Calculated properties

Formula; Symmetry; Case; Method; Remark; N↑ − N↓ in the atom's Voronoi cell [electrons]
diamond cubic Si; Fd-3m; Rh on Si's site, charge 0, spin 1/2, about C3v symmetry, nucleus: Si with 4 Si at 2.35 to 2.36 Å, 3.79 Å from the atom with the most spin, mean of 3 alike; r²SCAN on HSE06 geometries; sensitive to the k-mesh; 0.028